DFT results

formula, space group, functional, average volume per atom [Å³/atom]
MnHgCl4, "R-3m, rhombohedral", r2SCAN+rVV10, 24.0
HfOS, "P213, cubic", r2SCAN+rVV10, 15.1
Pb3NiLa5, "P63/mcm, hexagonal", r2SCAN meta-GGA, 32.2
Tl6SBr4, "P4/mnc, tetragonal", r2SCAN+rVV10, 31.5